{"compound": "Ru(0001)-(1×1)-H with H in all fcc hollows", "system": "surface Ru atom (bonded to 2 H and 9 Ru; level with the adsorbate-free surface's top heavy atom; one of 3 alike) beside reacted Mo(NtBu)2(NMe2)2 (turned into C12H31MoN4 (with H from the slab, with no bond to the surface)), coverage = 0.63/nm2", "method": "PBEsol ΔSCF on r²SCAN+rVV10 geometries", "remark": "its lab check passed, but had no case like this; other products may be lower", "EB(Ru 3d5/2) (EF = 0, calibrated to one experimental line) [eV]": 279.72, "EB(Ru 3d5/2) − EB(substrate Ru 3d5/2) [eV]": -0.28}
{"compound": "W(CO)₆ on the aminated (001) surface of monoclinic HfO₂, carrying 3.8 bridging NH₂ and 3.8 bridging OH groups per nm²", "system": "molecular adsorption, coverage 0.95 nm⁻²", "method": "ωB97M-V//r²SCAN+rVV10", "remark": "not checked against measurements; the surface is metastable, as it has a lower form; at best metastable, as a reacted form is lower in r2SCAN+rVV10", "adsorbate binding energy Eb (more negative = stronger binding) [eV]": -0.72}
{"compound": "a-GaZnO (Ga:Zn = 1:2)", "system": "O atom (bonded to 1 Ga and 3 Zn; 3.16 Å from the defect) at an O vacancy with one H 2.6 Å away (charge -1; as H on metal; the missing O was bonded to 4 Zn; the metals nearest to the vacant site are Zn at 1.5 Å, Zn at 1.6 Å, Zn at 1.8 Å, Zn at 2.1 Å and Zn at 3.5 Å)", "method": "r²SCAN", "remark": "such values missed their lab check; a learned potential made the glass; metals trap two of the electrons, and in HSE06 such forms are almost never as stable as charge +1", "¹⁷O QCC (C_Q) [MHz]": -2.12, "quadrupolar asymmetry parameter ηQ": 0.66}
{"compound": "surface reaction CH₃OH(ads) → CH₂OH(ads) + H(ads) on Cp-covered Ir(111) (1.9 Cp nm⁻²)", "system": "A = 1.61 nm²", "method": "harmonic transition-state theory on RPBE//rev-vdW-DF2", "remark": "the layer has a lower arrangement that the search missed; any barrier to entering the layer is left out", "log₁₀ of the reaction probability per gas-surface collision at 300 °C, without blocking by the layer": -11.8}
{"compound": "monoclinic ZrO2", "space_group": "P21/c", "system": "Ga on Zr's site next to Ta on Zr's site, charge +1, spin 1/2, about C1 symmetry, nucleus: O with 1 Ga at 1.91 Å and 2 Zr at 2.04 to 2.15 Å, 2.74 Å from the atom with the most spin", "method": "HSE06", "remark": "a lower, rearranged state exists", "integrated p spin density inside the atomic PAW sphere [electrons]": 0.019}
{"compound": "sulfur interstitial in the subsurface region of ScSi(010) (Sc-terminated)", "system": "axes c < a < b, 1.7 S atoms/nm², most stable site within 2.15 Å below the surface", "method": "rev-vdW-DF2", "remark": "run without spin, though it may be magnetic; metastable, as a structure with a displaced host atom lies over 1 eV lower", "greatest distance moved by a host atom [Å]": 0.83, "host-lattice strain energy [eV]": 2.86}
{"compound": "a shorted capacitor of wurtzite Al0.67Sc0.33N (0001) between Ti-ended TiN(111) electrodes", "system": "8 cation planes thick, ordered alloy with zigzag chains of the rarer cation, rock-salt TiN strained to fit the film, abrupt single-domain model, polarized from bottom to top, with one added H atom in the layer of cation plane 6 from the bottom, one per 55 Å², neutral cell, planes counted from the interface that the polarization points away from", "method": "r²SCAN+rVV10", "remark": "not checked against measurements; the electrode is strained by up to 5.6%", "mean Bader charge per cation in cation plane 7 [e]": 2.22, "mean Bader charge per cation in cation plane 8 [e]": 1.69}
{"compound": "MFM capacitor at 0 V (ferroelectric: tetragonal P4mm BaTiO₃ (001), both electrodes: Pt (001))", "system": "17 cation planes thick, ending in BaO, fcc Pt strained to fit the film, abrupt single-domain model, with Sr in place of all the outermost cations at its top interface, at the bottom electrode", "method": "LDA on r²SCAN+rVV10 geometries", "remark": "the same calculation in r2SCAN+rVV10 missed its lab check; includes any change in the interface's bonding", "ΔΦB for electrons (P away from electrode − P toward electrode) [eV]": -0.37}
{"compound": "gaseous WO(NH2)4", "method": "ωB97X-D3(BJ)", "μ [D]": 2.39}
{"compound": "the reaction SiHCl3* → SiHCl2* + Cl* on Si-terminated NiSi2(111) precovered with 15.6 Ni per nm²", "system": "1.15 nm² cell", "method": "harmonic transition-state theory on rev-vdW-DF2", "remark": "this method missed its lab check on clean surfaces' barriers; may be too fast, as any rise to the separated fragments isn't counted; a reactant or product has no intact minimum", "log₁₀(k_−1/s⁻¹), reverse step, per site with θ = 1 for each reacting adsorbate, T = 300 °C": 6.9}
{"compound": "fluorinated wurtzite ZnO(10-10), with 11.9 F per nm²", "system": "etch step HBr(g) → Br (on 2 Zn) + H (on 1 O), with the surface's O-Zn formed, and F-Zn and O-Zn parted (HBr splitting its H-Br bond, starting over Zn and O), 1.34 nm² cell", "method": "r²SCAN+rVV10", "remark": "not checked against measurements; no saddle was found; the barrier from the intact adsorbed state is unknown; the surface is metastable, as it has a lower form", "barrier height above the first point on the reaction path [eV]": 0.00}
{"compound": "amorphous In-Ga-Zn oxide (In:Ga:Zn = 2:3:1)", "system": "O atom (bonded to 1 In and 2 Ga; 3.28 Å from the defect) at an O vacancy holding two H (charge +2; as one H on metal and a hydroxyl; the missing O was bonded to 1 In and 2 Ga; nearest metals Ga at 1.9 Å, In at 1.9 Å, Ga at 3.1 Å, Ga at 3.2 Å and Ga at 3.6 Å)", "method": "r²SCAN", "remark": "not checked against measurements; a learned potential made the glass; includes a lasting rearrangement of the glass; without the cell's charged background, about 0.2 eV higher per unit of positive charge; with the core hole its sign may differ", "initial-state O 1s binding energy relative to the average for oxygen in the defect-free film [eV]": 0.53, "O 1s BE shift (initial state only, same atom, defective minus pristine) [eV]": 0.19}
{"compound": "monoclinic YAl₃N₄", "space_group": "Cm, No. 8", "system": "yttrium-site lithium, alloy with ordered site occupancies", "method": "DD-RSH-CAM", "highest stable charge state [e]": 2, "lowest stable net charge [e]": -2}
{"compound": "otherwise H-covered diamond(001)-2×1", "system": "reaction H(g) + F* → HF(g) (abstraction by a radical) at a surface C atom, a neighbouring C bears H, 1.01 nm² cell", "method": "transition-state theory on rev-vdW-DF2//r²SCAN+rVV10", "remark": "r2SCAN+rVV10 missed its lab check on barriers", "log10 of the reaction rate per free site in s⁻¹ from the gas at 1 Torr and 700 °C": 2.3, "log10 of the reaction rate per free site in s⁻¹ from the gas at 1 Torr and 900 °C": 2.9, "log10 of the reaction rate per free site in s⁻¹ from the gas at 1 Torr and 1100 °C": 3.4}
{"compound": "amorphous In-Ga oxide (In:Ga = 2:1)", "system": "O atom (bonded to 2 In and 1 Ga; 2.92 Å from the defect) at an O vacancy (charge 0; the missing O was bonded to 2 In and 1 Ga; nearest metals Ga at 1.7 Å, In at 1.9 Å, In at 2.4 Å, In at 3.0 Å and Ga at 3.1 Å)", "method": "r²SCAN", "remark": "such values missed their lab check; a learned potential made the glass", "¹⁷O QCC (C_Q) [MHz]": 5.36, "quadrupolar asymmetry parameter ηQ": 0.47}
{"compound": "ferroelectric LN", "space_group": "R3c, No. 161", "system": "lithium-site yttrium", "method": "DD-RSH-CAM", "transition level ε(+2/+1) measured down from the CBM [eV]": 1.04}